DFT results

Crystal  Symmetry  System  Functional  Remark  Result  lab value
Ga3Al2P4As  R3m  -  DFT (PBE)  without LO-TO splitting  highest zone-center phonon frequency 439 cm-1  -
rhombohedral WSn$_{3}$S$_{8}$  R-3m  neutral sulfur-site vacancy (next to 3 Sn), 24-atom cell, μ$_{i}$ = μ$_{i}$(pure element)  PW91  doubtful: it includes the strain energy of another functional's geometry  formation energy -0.45 eV  -
hexagonal YRu$_{3}$AlSi  P-6m2  -  DFT (PBEsol)  -  lattice constant a 5.475 Å; lattice constant c 3.730 Å  -
rock salt hafnium mononitride  Fm-3m  (001) facet, 6.8 Å thick layer  r2SCAN meta-GGA  -  work function 2.16 eV  HfN (Fm-3m): work function 3.7 eV